We ran DD-PBE0 on HSE06 geometries on Zr on Ga's site in zinc-blende GaAs (F-43m) (charge 0, spin 1/2, about D2 symmetry) and found that its integrated spin density summed over all As sites is 0.17 electrons, its integrated spin density summed over all Ga sites is 0.15 electrons and its integrated spin density summed over all Zr sites is 0.68 electrons.